When a substitutional Ag dopant in cubic diamond (carbon) (charge -1, spin 1, about C3v symmetry, nucleus: Ag with 12 C at 1.89 to 2.57 Å, part of the defect and with the most spin) is calculated with PBEsol on HSE06 geometries, the Voronoi atomic spin population ρ is 0.395 electrons.
We ran LAK ΔSCF on r2SCAN geometries on the metal atom (of those within 4 Å) whose 1s level changes most at an O vacancy (charge +2) in amorphous oxide of Ga and Zn in the atomic ratio 1:2 (remark: not checked against measurements; a learned potential made the glass; most sites include a lasting rearrangement of the glass) and found that its 1σ of the Zn 2p CLS (N = 25 sites with Zn as that atom) is 0.46 eV.
When Mo diffusion along the Σ5 (310)[001] symmetric tilt grain boundary in fcc Rh is calculated with r²SCAN (remark: this method missed its lab check), the relative energy of substitutional Mo, referenced to the most stable Mo state there is 0.00 eV and the interstitial or interstitialcy Mo defect energy, with the most stable Mo state there as zero is 1.18 eV.
When SnSSe(S-Sn-Se)/PtSe2, halfway between AbC AbC and AbC BcA, SnSSe on top and its atoms listed from the bottom (sites lettered from the bottom, anions in capitals, strained to a common lattice) is calculated with rev-vdW-DF2 (remark: not checked against measurements), the electrostatic potential of the top vacuum region relative to the bottom one is 266.5 mV.
When the band of the O-H stretch of hydrogen-bonded OH bonded to Ga and In (the lower in wavenumber of 2 such; one mode per cell) at the reacting site after the step O-H* + MoO2Cl2 → O-MoO2Cl* + HCl on a-InGaZnO4 with 6.9 surface OH sites per nm² (1.2 nm² cell) is calculated with rev-vdW-DF2 (remark: such values missed their lab check in r2SCAN+rVV10; one small patch, and a learned potential made the glass; the product may have lower forms), the vibrational frequency in the harmonic approximation is 3119 cm⁻¹.
We ran r2SCAN on r2SCAN+rVV10 geometries on intact adsorbed O3 on fluorinated (-111) surface of monoclinic HfO2 with 18.3 F atoms per nm² (coverage 0.76 per nm²) (remark: the surface is metastable, as it has a lower form) and found that its change in vacuum level on adsorption (after minus before) is -0.38 eV.
When a Zn atom (bonded to 5 O at 1.94 to 2.22 Å) in amorphous In-Ga-Zn oxide (In:Ga:Zn = 1:3:6) (defect-free, quenched sample 7) is calculated with LAK on r2SCAN geometries (remark: such values missed their lab check; a learned potential made the glass), the ⁶⁷Zn quadrupolar coupling constant C_Q is -16.7 MHz.
When a pair made of an interstitial H atom and Ta incorporated on the Zr sublattice in monoclinic zirconium dioxide (space group P21/c) (in its lowest form at each charge) is calculated with DD-r2SCAN (remark: not checked against measurements), the relaxation volume in charge state 0 is -3.3 Å^3, the dE_f/dε for biaxial strain in the (001) plane, tension positive, q = 0 is 0 meV/% and the strain derivative of the defect formation energy under uniaxial tension along [100], charge state 0 is 9 meV/%.
We ran LAK on r2SCAN geometries on a metal with a share of the trapped electrons at an O vacancy (charge 0) in amorphous In-Ga-Zn oxide (In:Ga:Zn = 1:2:1) (remark: such values missed their lab check; a learned potential made the glass; some sites include a lasting rearrangement of the glass) and found that its largest magnitude of the ⁷¹Ga quadrupole coupling constant C_Q over 38 sites where the metal is Ga is 34.8 MHz, its standard deviation (1σ) of the magnitude of the ⁷¹Ga quadrupolar coupling constant C_Q over 38 sites where that atom is Ga is 6.5 MHz, its ⁷¹Ga mean absolute C_Q over 35 sites bonded to 3 O is 19.8 MHz and its ⁷¹Ga mean absolute C_Q over 3 sites bonded to 4 O is 22.9 MHz.
We ran r2SCAN with semicore states on an O atom (bonded to 2 In and 2 Zn at 1.94 to 2.20 Å) in amorphous oxide of In and Zn in the atomic ratio 5:1 (defect-free, quenched sample 5) (remark: such values missed their lab check; a learned potential made the glass; the sign means little, as η is near 1) and found that its electric quadrupole coupling constant C_Q of the O-17 nucleus is 1.21 MHz.
We ran RPBE on r2SCAN geometries on Sn migration by the vacancy mechanism in OsAl (space group Pm-3m) (on Al's site, paired with a vacancy of Al, rich limits set by the pure elements or spontaneous vacancies, ignoring other compounds) (remark: the same calculation in r2SCAN missed its lab check; an upper bound; diffusion in real samples may be far faster) and found that its activation energy of diffusion with equilibrium vacancies, Os-rich is 5.39 eV and its activation energy of diffusion with equilibrium vacancies, Al-rich is 6.11 eV.
We ran RPBE on rescaled r2SCAN geometries on a freestanding 0.64-nm-diameter nanowire oriented along the [100] direction of orthorhombic dinickel silicide (space group Pnma) (15 atoms per repeat, as Ni10Si5, 300 K, current along the wire) (remark: not checked against measurements; partly reconstructed from the ideal cut; functionals differ widely on its moments) and found that its ballistic conductance for a Fermi level shift of -0.2 eV is 2.26 G₀, its ballistic conductance for a Fermi level shift of -0.1 eV is 1.73 G₀, its ballistic conductance for a Fermi level shift of +0.1 eV is 2.55 G₀ and its ballistic conductance for a Fermi level shift of +0.2 eV is 2.99 G₀.
We ran TASK on the oxygen vacancy (V_O) close to the interface of SnO(001) with amorphous Al2O3 (6.1 Å into the amorphous Al2O3 from interface 2, at a site bonded to 3 Al) (remark: one site in one model; not converged with the cell's size; a lower structure may be missing; the same calculation in HSE06 missed its lab check) and found that its thermodynamic charge transition level ε(+2/0) referenced to the SnO valence band maximum is 0.36 eV.
When a single Ir adatom at an A step (with a square microfacet) of Pd(111) is calculated with GGA-PBEsol (remark: the same calculation in r2SCAN+rVV10 missed its lab check on metal adatoms; the adatom is metastable, as it's lower once it enters or rearranges the surface; functionals disagree on its spin), the energy change on adsorbing a free atom at the step's foot (negative if bound) is -6.494 eV.
When SiMe3Cl adsorbed on fluorinated MgO(111), with 13.1 bridging F per nm² (coverage 1.09 per nm², intact) is calculated with ωB97M-V//r2SCAN+rVV10 (remark: not checked against measurements), the adsorption energy, defined as E(adsorbate/surface) − E(surface) − E(free adsorbate) is -0.33 eV.
We ran r2SCAN with semicore states on an O atom (bonded to 3 Ga at 1.86 to 1.96 Å) (the 3rd highest in coupling of 3 such) in amorphous Ga-Zn oxide (Ga:Zn = 5:1) (defect-free, quenched sample 8) (remark: such values missed their lab check; a learned potential made the glass) and found that its electric quadrupole coupling constant C_Q of the O-17 nucleus is 3.56 MHz.
We ran r2SCAN+rVV10//rev-vdW-DF2 on Ru(CO)5* on O-precovered Ru(0001), 5.0 O nm⁻² (1.59 nm² cell) (remark: the same calculation in rev-vdW-DF2 missed its lab check on clean surfaces; a ligand is bound by another atom than usual; an adsorbed state may be short-lived) and found that its energy of adsorption (negative = exothermic) is -4.37 eV.
When the band of the antisymmetric Mo-N stretch of N bonded to C and three Mo (the lower in wavenumber of 2 such; one mode per cell) at the reacting site after the step NMe2* → NMe* + CH3* (earlier: NMe2 is adsorbed alone) on Mo(110) (clean) (1.1 nm² cell) is calculated with r2SCAN+rVV10 (remark: the product may have lower forms), the mean length of the bonds involved in the stretch is 2.115 angstrom and the Cartesian force constant of the bonded pair projected onto the bond axis is 7.0 eV/Å².
When Mn on La's site in hexagonal La2O3 (space group P-3m1) (charge +2, spin 1, about C3v symmetry, nucleus: O with 1 Mn at 1.68 Å and 3 La at 2.72 to 2.85 Å, 1.68 Å from the atom with the most spin, mean of 3 alike) is calculated with PBEsol on HSE06 geometries, the isotropic hyperfine interaction with the oxygen-17 nucleus is -1.56 MHz, the A_dip(¹⁷O) (A∥ = A_iso + 2A_dip) is -8.79 MHz, the ¹⁷O nuclear quadrupole coupling e²Qq/h is -3.38 MHz and the Voronoi atomic spin population ρ is 0.084 electrons.
When CH2C* → CHC* + H* on Ir(100) is calculated with rev-vdW-DF2 (remark: this method missed its lab check), the activation energy (E_a) relative to the adsorbed reactant state is 0.41 eV.
When an O atom (bonded to 1 In, 1 Ga and 1 Zn; 3.00 Å from the defect) at interstitial H (charge -1; as a hydroxyl; nearest metals Ga at 2.5 Å, Ga at 2.6 Å, Ga at 2.6 Å, In at 2.8 Å and In at 2.8 Å) in amorphous indium gallium zinc oxide with an atomic ratio of In:Ga:Zn = 3:2:1 is calculated with LAK on r2SCAN geometries (remark: such values missed their lab check; a learned potential made the glass; it may ionize in a larger cell; metals trap two of the electrons, and in HSE06 such forms are almost never as stable as charge +1; includes a lasting rearrangement of the glass), the electric quadrupole coupling constant C_Q of the O-17 nucleus is 6.15 MHz.
When an O atom (bonded to 2 In and 1 Zn; 2.92 Å from the defect) at an O vacancy (charge +2; the missing O was bonded to 2 In and 1 Ga; nearest metals Ga at 1.8 Å, In at 2.4 Å, In at 2.6 Å, Zn at 3.2 Å and In at 3.5 Å) in amorphous In-Ga-Zn oxide (In:Ga:Zn = 5:1:6) is calculated with HSE06 on r2SCAN geometries (remark: such values missed their lab check; a learned potential made the glass), the electric quadrupole coupling constant C_Q of the O-17 nucleus is 4.31 MHz.
When the surface reaction WO2(C2H5)Cl(ads) + H(ads) → WO2Cl(ads) + C2H6(ads) on W(110) is calculated with harmonic transition-state theory on rev-vdW-DF2 (remark: this method missed its lab check on barriers), the log10 of the forward rate constant in s⁻¹ at 200 °C, per site at unit coverages is -3.0, the log10 of the forward rate constant in s⁻¹ at 300 °C, per site at unit coverages is -0.1, the log10 of the forward rate constant in s⁻¹ at 400 °C, per site at unit coverages is 1.9 and the common logarithm of the rate constant of the back reaction in s⁻¹ per site, at 300 °C and unit coverages is 1.4.
We ran rev-vdW-DF2 on Ti(CH3)Cl3* → Ti(CH2)Cl3* + H* on Ti-precovered, Al-terminated Al3Ti(110) (17.9 Ti/nm²) (1.4 nm² cell) (remark: the surface itself rearranges; the program warned about an electronic state; the layer rearranges into a lower form than its reference) and found that its r(C···H) of the scissile bond in the transition structure is 1.52 angstrom, its TS imaginary mode frequency with a frozen slab (absolute value) is 1043 cm⁻¹ and its zero-point vibrational energy correction to the forward reaction barrier is -0.16 eV.